Calculated properties

C15 ZrW2 by DFT-r2SCAN → modulus of rigidity 92 GPa, tensile modulus 243 GPa
MgAlH5 (C2221) by r2SCAN+rVV10 → modulus of rigidity 38 GPa, tensile modulus 92 GPa
Ga4SbP3 (Amm2) by r2SCAN+rVV10 → modulus of rigidity 49 GPa, tensile modulus 122 GPa
Mn3Fe2 (R-3m) by DFT-r2SCAN → modulus of rigidity 55 GPa, tensile modulus 139 GPa
Co2ZrAl (Fm-3m) by DFT-r2SCAN → modulus of rigidity 98 GPa, tensile modulus 242 GPa
CeMnTeO6 (P-31c) by r2SCAN+U → modulus of rigidity 55 GPa, tensile modulus 147 GPa
dolomite-type BaSn(BO3)2 by DFT-r2SCAN → modulus of rigidity 43 GPa, tensile modulus 114 GPa
MnTi2S6 (P-31m) by DFT-r2SCAN → modulus of rigidity 19 GPa, tensile modulus 47 GPa
Rb2InGe4As7 (Cm) by DFT-r2SCAN → modulus of rigidity 17 GPa, tensile modulus 41 GPa
MgPd2Pt5 (I4/mmm) by r2SCAN+rVV10 → modulus of rigidity 83 GPa, tensile modulus 222 GPa
Ba2LaCu2NbO8 (Ima2) by r2SCAN+U → modulus of rigidity 68 GPa, tensile modulus 174 GPa
Ca5Sb2Te2 (Cmce) by DFT-r2SCAN → modulus of rigidity 23 GPa, tensile modulus 58 GPa
Ca4Au3Sb (I4/mmm) by r2SCAN+rVV10 → modulus of rigidity 27 GPa, tensile modulus 70 GPa
LaAsO4 (I41/amd) by r2SCAN+rVV10 → modulus of rigidity 36 GPa, tensile modulus 99 GPa
CaRh5As2 (Immm) by DFT-r2SCAN → modulus of rigidity 64 GPa, tensile modulus 169 GPa
NbRuSb half-Heusler by DFT-r2SCAN → modulus of rigidity 73 GPa, tensile modulus 194 GPa
YTiNbO6 (P21/c) by DFT-r2SCAN → modulus of rigidity 79 GPa, tensile modulus 205 GPa
YAlSe3 (Pnma) by DFT-r2SCAN → modulus of rigidity 28 GPa, tensile modulus 72 GPa
Ti5VC3 (C2/m) by DFT-r2SCAN → modulus of rigidity 120 GPa, tensile modulus 301 GPa
scheelite-type LuVO4 (I41/a) by DFT-r2SCAN → modulus of rigidity 67 GPa, tensile modulus 177 GPa
Sc2AsSe (C2/m) by DFT-r2SCAN → modulus of rigidity 59 GPa, tensile modulus 145 GPa
Ti6ON2 (P-31m) by DFT-r2SCAN → modulus of rigidity 104 GPa, tensile modulus 265 GPa
Ni3Te4 (C2/m) by DFT-r2SCAN → modulus of rigidity 35 GPa, tensile modulus 92 GPa
BeAl2SiN4 (Pc) by DFT-r2SCAN → modulus of rigidity 151 GPa, tensile modulus 370 GPa